First-principles data

Calculations on TiGeO4 (C2/m, no. 12) (C2/m order with 75% unlike pairs) with DFT-PBEsol yield a median energy of the optical transitions of 6.729 eV and an energy relative to the C2/m order with 25% unlike pairs of -7.719 meV/atom.

Calculations on MgHfPd2 (Fm-3m) with PBEsol+DMFT yield a theoretical band gap of 0.0 eV.